Calculated properties

H-covered Si(001)-2×1, reaction GaCl3(g) + H* → GaCl2* + HCl(g) (exchange with a surface group; the two bonds swap partners) at a surface Ge atom next to Si, 2.36 nm² cell by r2SCAN+rVV10 → d(Ga-Ge) of the new bond, product 2.39 angstrom